When LuSF (space group #166) is calculated with r²SCAN, the calculated electronic band gap is 2.72 eV. We ran HSE on Ba2AgScO4 (space group #123) and found that its calculated electronic band gap is 3.15 eV.